Crystal & Symmetry & System & Theory & Remark & Result \\
\hline
monoclinic zirconium oxide & #14 & silver hopping between interstitial positions, path: the lowest for long-range travel, charge +1 & DFT-r2SCAN & a rival form or path lies close; not checked against measurements & activation energy for migration under hydrostatic strain, volume change -1.5% 2.452 eV; activation energy for migration under hydrostatic strain, volume change +1.5% 2.268 eV; migration barrier E$_m$ (ε$_{biaxial}$ = -2%, (001) plane) 2.607 eV; diffusion barrier under uniaxial [100] loading, strain -1% 2.390 eV; diffusion barrier under uniaxial [100] loading, strain +1% 2.336 eV \\
monoclinic hafnium dioxide & #14 & iron hopping between interstitial positions, path: the lowest for long-range travel within one plane, charge 0 & DFT-r2SCAN & the supercell may bias an open shell's anisotropy; not checked against measurements & activation energy for migration under hydrostatic strain, volume change -1.5% 2.480 eV; activation energy for migration under hydrostatic strain, volume change +1.5% 2.232 eV; migration barrier E$_m$ (ε$_{biaxial}$ = -2%, (001) plane) 2.682 eV; diffusion barrier under uniaxial [100] loading, strain -1% 2.377 eV; diffusion barrier under uniaxial [100] loading, strain +1% 2.336 eV \\
elemental silicon & - & tungsten hopping between interstitial positions, path: the lowest for long-range travel, charge 0 & DFT-r2SCAN & a change of spin could lower the barrier; this method missed its lab check & activation energy for migration under hydrostatic strain, volume change -1.5% 2.435 eV; activation energy for migration under hydrostatic strain, volume change +1.5% 2.141 eV; lowest migration barrier over all orientations under -2% biaxial strain in the (001) plane 2.444 eV; lowest migration barrier over all orientations under +2% biaxial strain in the (001) plane 1.979 eV; migration energy at -1% strain under uniaxial stress along [110], most favorable orientation 2.302 eV; migration energy at +1% strain under uniaxial stress along [110], most favorable orientation 2.200 eV \\
C54 titanium disilicide & #70 & titanium-vacancy-assisted migration of titanium-site manganese, path: the lowest for long-range travel along one line & DFT-PBEsol & a rival form or path lies close; not checked against measurements & activation energy for migration under hydrostatic strain, volume change -1.5% 4.228 eV; activation energy for migration under hydrostatic strain, volume change +1.5% 3.982 eV; migration barrier E$_m$ (ε$_{biaxial}$ = -2%, (001) plane) 4.321 eV; migration barrier E$_m$ (ε$_{biaxial}$ = +2%, (001) plane) 3.800 eV; diffusion barrier under uniaxial [100] loading, strain -1% 4.163 eV; diffusion barrier under uniaxial [100] loading, strain +1% 4.038 eV \\